Simulation summary

Crystal	Space group	Method	Magnetization M [μB per atom]
Lu3Mg2VS8	R-3m	r2SCAN	0.0